DFT results

F at the Σ3 (110) twist grain boundary in bcc Mo, most stable site, one solute atom per 0.84 nm² by DFT (r2SCAN) → distance between the fluorine solute and its closest molybdenum neighbor 2.08 Å, Bader charge on the F solute atom -0.83 e, Voronoi atomic volume of segregated F 10.8 Å^3